DFT results

RhRu2O6 (C2/m), no spin
functional: r2SCAN meta-GGA
ΔEf: -1.04 eV/atom

CuBe2GaS4 (I-4)
functional: r2SCAN meta-GGA
mean atomic volume: 16.3 A^3/atom

Ba2YGaTe5 (#36), gap: G0W0, wavelength: 589, thickness: 500
functional: r2SCAN with independent particles and G0W0's gap, where absorption reaches 1 per μm
photon energy at α = 1 × 10⁴ cm⁻¹: 1.66 eV

NiCoIr2O6 (#1)
functional: r2SCAN+U
maximum on-site magnetic moment: 2.52 μ_B
μ_0M_s: 0.00 T
energy of the lowest non-ferromagnetic order relative to the ferromagnetic state: -3 meV per magnetic atom